Computed values

Ge$_{3}$SeTe$_{2}$ [P3m1], (11$\bar{2}$0) facet, d$_{slab}$ = 10.2 Å by PET-MAD-S 1.6 (machine-learned potential) → E$_{surf}$ 0.4 J m-2
LaScP [I4/mmm], (100) facet, d$_{slab}$ = 4.2 Å by rev-vdW-DF2 → density of electronic states g(E) within roughly 0.2 eV on either side of the Fermi level 1.470 states/eV per atom
PoHgSe2 [C2/m], sheet, 1 layer by MGGAC → ionization potential 6.0 eV
MgCdZn$_{3}$Te$_{5}$ [Cm], (010) facet, d$_{slab}$ = 6.6 Å by hybrid DFT (HSE06) → mean nearest-neighbour distance 2.651 angstrom, slab thickness between the outermost nuclei 4.941 angstrom, minimum atomic pair distance r$_{min}$ 2.593 angstrom
ZnGePAs [Cc] by DFT (PBEsol) → volume per atom 21 Å^3/atom
Ba$_{3}$Sr$_{2}$Pt, (100)-oriented film, about 9 Å thick, orientation given in the ordered crystal's axes, with calcium in place of the outermost barium by hybrid DFT (HSE06) → theoretical E$_{gap}$ 0.0 eV
Zn$_{2}$WO$_{4}$ [C2/c] by hybrid DFT (HSE06) → theoretical largest energy gap near the Fermi level 1.881 eV, theoretical energy of the lowest unoccupied state relative to the highest occupied state 1.881 eV
MgAc$_{2}$O$_{4}$ [I4/mmm], neutral missing Ac atom, 35-atom supercell by PBEsol+SOC (remark: doubtful: the moment doesn't fit the electron count, so bands are partly filled on this k-mesh) → net μ$_{spin}$ per cell 1.939 μ_B, highest spin magnetic moment among all atomic sites 0.191 μ_B, magnitude of the largest atomic orbital magnetic moment 0.010 μ_B
SrPt2CuGa [I-4m2] by HISS → theoretical E$_{gap}$ 0.0 eV
LaRu$_{2}$SiAs [I4mm], (100) facet, d$_{slab}$ = 8.4 Å by DFT (r2SCAN) → workfunction 4.0 eV
Pd$_{5}$Zn$_{6}$ [C2/m] by DFT (PBEsol) (remark: doubtful: it relaxed to a cell whose proportions differ from the given one's by over 8%) → volume per atom 14 Å^3/atom
IrIn$_{3}$ [Cmcm], (001) facet, d$_{slab}$ = 8.7 Å by hybrid DFT (HSE06) → workfunction 3.9 eV
HgZn$_{4}$STe$_{4}$ [R3m], (11$\bar{2}$0) facet, d$_{slab}$ = 6.4 Å by DFT (PBEsol) → theoretical E$_{g}$ (direct) 1.557 eV
Lu$_{4}$Co$_{2}$Sn$_{5}$ [C2/m] by hybrid DFT (HSE06) → E$_{f}$ -0.5 eV/atom
HfMnIr$_{2}$ [Fm$\bar{3}$m], (110) facet, d$_{slab}$ = 6.7 Å by r2SCAN+rVV10 → total magnetic moment per atom 1.1 μB per atom
AuAlS2 [P42/m], (101) surface, 12.5 Å film by WC (remark: doubtful: it includes the strain energy of another functional's geometry) → E$_{surf}$ 0.5 J m-2
ZrIrGa$_{2}$ [Cmcm], neutral interstitial B, 32-atom supercell by SG4 → density of electronic states g(E) within roughly 0.4 eV on either side of the Fermi level 0.403 states/eV per atom
Fe$_{6}$In$_{2}$Sn$_{3}$Pb [Imm2] by PET-OMat-S (machine-learned potential) (remark: not the ground state) → arithmetic mean of the Voigt and Reuss shear moduli 50.04 GPa, VRH Young's modulus 125.6 GPa, maximum zone-centre vibrational frequency of the computational cell 239.6 cm⁻¹, enthalpy of mixing ΔH$_{mix}$ from the P6/mmm end members Fe$_{3}$InSn$_{2}$ and Fe$_{3}$InPb$_{2}$ 4.312 meV atom⁻¹, Poisson's ratio from the Hill-averaged bulk and shear moduli 0.255, longitudinal wave velocity of the polycrystalline aggregate 4.239 km s⁻¹
Al4TiGeO10 [Amm2], F substituting for O (next to 2 Al and 1 Ti), 1 in 30 by hybrid DFT (HSE06) → theoretical largest energy gap near the Fermi level 3.152 eV, theoretical energy of the lowest unoccupied state relative to the highest occupied state 2.162 eV, net μ$_{spin}$ per cell 1 μ_B, highest spin magnetic moment among all atomic sites 0.711 μ_B
CeIr$_{2}$Ge$_{2}$ [P4/nmm], (100) facet, d$_{slab}$ = 6.3 Å by DFT (PBEsol) (remark: doubtful: the cell's symmetry or starting geometry may have kept it from a lower structure) → E$_{surf}$ 1.7 J m-2
Sr$_{3}$LaIn$_{4}$ [P4/mmm] by DFT (PBEsol) → volume per atom 31 Å^3/atom
PtNiF$_{2}$ [R$\bar{3}$m], neutral F self-interstitial, 36-atom supercell by DFT (r2SCAN) → highest spin magnetic moment among all atomic sites 1.710 μ_B
Pt2Si [P31m] by DFT (r2SCAN) → density of electronic states g(E) within roughly 0.4 eV on either side of the Fermi level 0.178 states/eV per atom
GeCr$_{2}$VSe$_{2}$S$_{4}$ [P1] by MACE-MPA-0 (machine-learned potential) → E$_{f}$ -0.5 eV/atom